filled skutterudite Pt₄LaGe₁₂, Ptᵢ (q = 0), supercell of 34 atoms by rev-vdW-DF2 => near-Fermi-level density of states (DOS, window half-width ≈ 0.4 eV) 0.351 states/eV per atom
Al₃Pd₂Co(1 1 0) surface (space group P4/mmm), 6.2-Å-thick slab by PET-OMat-S (machine-learned potential) => γ_surf 1.4 J m-2